Calculated properties

the gas-phase dissociation Pd(NH2)(hfac)⁻ → Pd(NH2)⁻ + hfac (hfac: hexafluoroacetylacetonato) was studied in ωB97M-V//ωB97X-D3(BJ) (remark: not checked against measurements), where its ΔE of dissociation at 0 K equals 4.52 eV. Pt(MeCp)Me3 adsorbed on Si(111), with one CH3 on each top Si atom (coverage 0.87 per nm², intact) was studied in ωB97M-V//r²SCAN+rVV10 (remark: not checked against measurements), where its energy of adsorption, negative when adsorption is favorable equals -0.54 eV. WF6 adsorption on fluorinated bixbyite In2O3(111), F coverage 10.1 nm⁻² (molecularly adsorbed at 0.56 per nm²) was studied in r²SCAN+rVV10 (remark: not checked against measurements; one of several forms of this termination; a bond of the surface opens), where its energy of adsorption, negative when adsorption is favorable equals -1.10 eV. the reaction Ni(dmap)2(g) + 5/3 Al(CH3)3(g) → NiAl(s) + 2/3 AlH2(dmap)(g) + 4/3 CH3N(CH3)CH2C(CH3)O(g) + 5 CH3(g) (dmap: 1-dimethylamino-2-propoxide) was studied in ωB97M-V with measured sublimation enthalpies and rev-vdW-DF2's formation energy of the solid (remark: this method missed its lab check), where its enthalpy change of the reaction at 298 K equals 7.01 eV. An O atom (bonded to 3 In and 1 Zn at 2.05 to 2.29 Å) in a-In–Ga–Zn–O with cation ratio In:Ga:Zn = 2:1:3 (quenched sample no. 6, free of defects) was studied in LAK on r²SCAN geometries (remark: such values missed their lab check; a learned potential made the glass), where its oxygen-17 quadrupolar coupling C_Q equals -1.81 MHz. Within HSE06 on r²SCAN geometries, a Zn atom (bonded to 4 O; 2.56 Å from the defect) at interstitial H (charge -1; as H on metal; nearest metals Ga at 1.9 Å, Ga at 2.0 Å, In at 2.0 Å, Zn at 2.6 Å and In at 3.3 Å) in a-In–Ga–Zn–O with cation ratio In:Ga:Zn = 2:3:1 (remark: such values missed their lab check; a learned potential made the glass; usually not the lowest form at this charge) is found to have a C_Q(⁶⁷Zn) of 23.2 MHz. Within LAK on r²SCAN geometries, a Ga atom (bonded to 4 O at 1.85 to 1.90 Å) (the higher in coupling of 2 such) in a-In-Ga-O (cation ratio In:Ga = 1:1) (quenched sample no. 7, free of defects) (remark: such values missed their lab check; a learned potential made the glass) is found to have a ⁷¹Ga quadrupolar coupling constant C_Q of 15.5 MHz. The reaction O-InEt2* + NH3 → O-InEt(NH2)* + C2H6 (co-reactant's ligand exchange; following O-H* + InEt3 → O-InEt2* + C2H6; the grafted In is bonded to one O and one OH of the surface) on α-cristobalite SiO2(101) slab with 4.9 single Si–OH groups per square nanometer of surface (simulation box cross-sectional area: 1.63 nm2) was studied in rev-vdW-DF2//r²SCAN+rVV10 (remark: r2SCAN+rVV10 missed its lab check on barriers; a lower path may exist), where its E_act (adsorbed reactants → TS) equals 1.14 eV, its ETS relative to the separated reactants equals 0.40 eV and its activation barrier for the reverse reaction, starting from the adsorbed products equals 1.23 eV. Within rev-vdW-DF2, an ordered monolayer of the phosphonic acid C6H6F9O3P (R-PO(OH)2 → RPO3H* + H*, R = 1H,1H,2H,2H-perfluorohexyl, H* on a surface anion) on ZrO2(-111) (monoclinic, clean surface) (molecular coverage 2.25 nm⁻², 1 per periodic cell) (remark: this kind of calculation missed its lab check; such changes were mostly too negative; protons moved, so the layer isn't quite the equation's product) is found to have a work function change upon coating (vacuum level shift, no band bending) of 0.18 eV. Hf(CH3O) adsorbed on Si-terminated HfSi(210) (axes b < c < a) was studied in rev-vdW-DF2 (remark: this method missed its lab check), where its formation energy (reference phases: Hf(s), CH4(g), H2O(g), H2(g)) equals 0.11 eV. Within HSE06 on r²SCAN+rVV10 geometries, La-doped polar orthorhombic HfO2 (Pca2₁) with La on 6.25% of cation sites and charge-compensating vacancies on 1.56% of O sites (epitaxially strained to the (111) plane of the polar phase at +3% biaxial strain, in its own lowest-energy orientation, single Hf30La2O63 SQS) (remark: not checked against measurements) is found to have an offset of the highest occupied level from that of the polar Pca2_1 film, aligned at the anions of 0.00 eV and a lowest unoccupied level relative to that of the polar Pca21 film, aligned at the anions of -0.01 eV. Within r²SCAN+rVV10 on rescaled r²SCAN geometries, the point defect C_{i} in TiB2 (P6/mmm, No. 191) (stablest configuration, C reservoir: diamond) (remark: not checked against measurements) is found to have a solution energy E_sol excluding zero-point energy of 6.27 eV. Within TASK, an O vacancy with added H near the interface of Al2O3 on GaN(0001) (1.1 Å into the amorphous Al2O3 from interface 1, the Ga face, (0001), of GaN against Al2O3) (remark: one site in one model; a metastable level in HSE06; includes a wider rearrangement of the stack; its depth differs with its charge; the same calculation in HSE06 missed its lab check) is found to have a thermodynamic charge transition level ε(0/-1) referenced to the GaN valence band maximum of 2.57 eV. The point defect P_{i} in sphalerite (ZnS) was studied in hybrid DFT (HSE06) (remark: a lower state may be missing; this method missed its lab check on levels), where its zero-phonon energy for electron capture at a centre of charge +1 equals 1.83 eV, its Franck–Condon relaxation energy on electron trapping by the +1 charge state equals 1.83 eV, its mean phonon energy ħω for electron capture at q = +1 equals 19 meV, its lower-bound Huang-Rhys factor for capture of an electron by the defect with charge +1 equals 98.2 and its classical energy barrier to non-radiative electron capture by the defect in charge state +1 equals 0.00 eV. Within hybrid DFT (HSE06), N_{i}–Nb_{Hf} in monoclinic HfO2 (P21/c, No. 14) (charge +1, spin 1/2, about C1 symmetry, nucleus: O with 1 Nb at 1.98 Å and 2 Hf at 2.10 to 2.14 Å, 2.9 Å from the atom with the most spin) (remark: this charge is never the stable one) is found to have a principal component of A(¹⁷O) with the smallest absolute value of -0.78 MHz, a ¹⁷O HFC principal value Aii (second largest in magnitude) of -1.87 MHz, a ¹⁷O HFC principal value Aii (greatest in magnitude) of -9.01 MHz and a core spin-polarisation contribution to A_iso(¹⁷O) of 1.52 MHz. Zr on Mo's site in MoP (P-6m2) was studied in DFT (r2SCAN) (remark: not checked against measurements), where its dissolution energy of Zr with elemental bulk Zr and Mo as reference states equals -0.74 eV. CH2CCHC* → CHCCHC* + H* on Al/Ru-terminated RuAl(110) was studied in harmonic transition-state theory on r²SCAN+rVV10//rev-vdW-DF2 (remark: the same calculation in rev-vdW-DF2 missed its lab check on barriers; the slab's lower magnetic state isn't used), where its log10 kf(200 °C) in s⁻¹ equals 10.0, its log10 kf(300 °C) in s⁻¹ equals 10.5, its log10 kf(400 °C) in s⁻¹ equals 10.9 and its 300 °C reverse rate constant per site at unit coverages, log10(k/s⁻¹) equals 5.2. The point defect Ar_{i} in wurtzite CdS (P63mc, No. 186) (atoms exchanged with reservoirs of the pure elements) was studied in rev-vdW-DF2 with HSE06 band edges (remark: a lower state may be missing; not checked against measurements), where its formation energy with the Fermi level at midgap equals 2.13 eV and its defect charge state q (EF at midgap) equals 0.00 e. An H atom (of a hydroxyl; nearest O at 0.974 and 2.08 Å; its O has In at 2.17 Å (which has 6 O), In at 2.20 Å (6 O), In at 2.27 Å (6 O)) at an O vacancy holding two H (charge +2; as one H on metal and a hydroxyl; the missing O was bonded to 1 In and 2 Ga; nearest metals Ga at 2.0 Å, Ga at 2.1 Å, In at 2.4 Å, In at 3.0 Å and Ga at 3.7 Å) in a-In-Ga-O (cation ratio In:Ga = 2:1) was studied in HSE06 on r²SCAN geometries (remark: such values missed their lab check, which had only other elements; a learned potential made the glass), where its ²H C_Q equals 0.273 MHz and its η (EFG) equals 0.01. Within DD-PBE0 on HSE06 geometries, the point defect Zr_{Al} in wurtzite AlN (charge -1, spin 1, about C3v symmetry, nucleus: Al with 4 N at 1.83 to 1.90 Å, 3.2 Å from the atom with the most spin, mean of 6 alike) is found to have a quadrupole coupling constant CQ(²⁷Al) of -3.87 MHz and a ∫(ρ↑ − ρ↓) dV over the atom's Voronoi cell of 0.017 electrons. the transition state for gas-phase ligand exchange between AlH(CH3)2 and SnCl4 to give AlH(CH3)Cl and Sn(CH3)Cl3 (singlet-state reaction) was studied in ωB97X-D3(BJ), where its absolute frequency of the imaginary mode equals 94 1/cm and its Hirshfeld charge of the first reactant fragment equals -0.14 e. Within PBEsol on HSE06 geometries, the point defect Pt_{Si} in 4H-SiC (P63mc, No. 186) (4H polytype, charge 0, spin 1, on the hexagonal site of Si, about Cs symmetry, nucleus: C with 3 Si at 1.85 to 1.90 Å and 1 Pt at 2.03 Å, 2.03 Å from the atom with the most spin, mean of 2 alike) (remark: the ground state is unsure) is found to have an isotropic HFCC for ¹³C of 2.32 MHz, a dipolar part of the ¹³C hyperfine interaction, (A∥ − A_iso)/2 of 4.19 MHz and a ∫(ρ↑ − ρ↓) dV over the atom's Voronoi cell of 0.136 electrons. Within LAK on r²SCAN geometries, an O atom (bonded to 3 In and 1 Zn; 3.04 Å from the defect) at interstitial H (charge +1; as a hydroxyl; nearest metals In at 2.6 Å, In at 2.7 Å, In at 2.7 Å, In at 2.8 Å and In at 2.9 Å) in a-In-Zn-O (cation ratio In:Zn = 1:1) (remark: such values missed their lab check; a learned potential made the glass) is found to have an oxygen-17 quadrupolar coupling C_Q of 4.00 MHz. An In atom (bonded to 6 O; 3.77 Å from the defect) at an O vacancy (charge +2; the missing O was bonded to 2 In and 1 Ga; nearest metals In at 1.4 Å, In at 2.5 Å, Zn at 2.9 Å, Ga at 3.0 Å and Zn at 3.3 Å) in amorphous In-Ga-Zn oxide (In:Ga:Zn = 5:1:3) was studied in LAK on r²SCAN geometries (remark: such values missed their lab check, which had only other elements; a learned potential made the glass; includes a lasting rearrangement of the glass), where its ¹¹⁵In NMR quadrupolar coupling parameter C_Q equals -333 MHz. The point defect Be_{Ca} in CaF2 (Fm-3m, No. 225) was studied in DD-RSH-CAM (remark: the host's gap may be too wide), where its (-2/0) CTL above the VBM equals 11.95 eV and its (-2/0) CTL below the CBM equals 1.40 eV. The reaction As-As + H2 → As-H + H-As of one molecule with one As-As bond in amorphous-phase As2Se3 (avg. over 2 typical bond sites) was studied in rev-vdW-DF2 on r²SCAN+rVV10 geometries (remark: the same calculation in r2SCAN+rVV10 missed its lab check on reaction energies; a learned potential made the glass; many such bonds gave no path), where its energy of the product minus that of the free molecule plus the empty glass equals 0.51 eV. the reactant complex of the gas-phase abstraction Ru(PhEt)(chd) + F → Ru(cyclo[CH2CHCHCHCHCH])(PhEt) + HF (doublet; PhEt: ethylbenzene, chd: 1,3-cyclohexadiene) was studied in ωB97X-D3(BJ), where its d(C–H) for the bond broken by the reaction equals 1.10 angstrom, its MBO of the C–H bond that breaks in the reaction equals 0.94, its F–H separation for the bond created by the reaction equals 3.55 angstrom and its Mayer bond order of the F–H bond formed in the reaction equals 0.00. Reacted SiHMe3 (split into C3H9Si (on Ta) and H (on Ta)) on Ta(110) (clean surface) (θ = 0.81 nm⁻²) was studied in r²SCAN on r²SCAN+rVV10 geometries (remark: other products may be lower), where its work function Φ of the adsorbate/substrate system equals 4.09 eV. Within optB86b-vdW, a parallel bilayer of GaSe-type AlS midway between AbbA BccB and AbbA CaaC stacking (site letters run upward through the stack, cations lowercase and anions uppercase) (remark: not checked against measurements) is found to have a relative energy with respect to AbbA BccB stacking of 12.20 meV per unit cell and a vertical separation between the closest atomic planes of neighboring layers of 3.279 angstrom. Within DFT (r2SCAN), AlP (F-43m) with Cd on 3.12% of the Al sites (7.6×10²⁰ cm⁻³) (periodic array of neutral dopants, at the undoped r2SCAN lattice, no spin-orbit coupling) (remark: not checked against measurements; the mass is rough, as the band is strongly mixed) is found to have a doped-to-undoped band velocity ratio at the Fermi surface, corrected for supercell band folding of 0.94. Within hybrid DFT (HSE06), F_{i}–Li_{Ga} in wurtzite GaN (P63mc, No. 186) (charge -2, spin 1/2, about Cs symmetry, nucleus: N with 3 Ga at 1.88 to 1.93 Å, with the most spin) is found to have a ¹⁴N isotropic hyperfine coupling constant of 35.1 MHz, a dipolar hyperfine coupling T of ¹⁴N (A∥ = A_iso + 2T) of 39.0 MHz, an e²Qq/h (¹⁴N) of 3.84 MHz, a quadrupole asymmetry parameter of 0.04, a ∫(ρ↑ − ρ↓) dV over the atom's Voronoi cell of 0.804 electrons and a local s-channel spin population (PAW-sphere projection) of 0.023 electrons. Within ωB97X-D3(BJ), the precursor complex for the gas-phase WO2Cl2 + GeH2 → WO2(GeH2Cl)Cl insertion (singlet state) is found to have an entropy change from the isolated reactants at 298 K and 1 bar of -156.3 J/(mol K), a W–H bond length (additional bond between the reactants) of 1.87 angstrom, a Mayer bond order (MBO) of the additional W–H bond linking the reactants of 0.51, an O–Ge bond length (additional bond between the reactants) of 1.96 angstrom, a Mayer bond order (MBO) of the additional O–Ge bond linking the reactants of 0.55 and a Hirshfeld charge of the first reactant fragment of -0.11 e.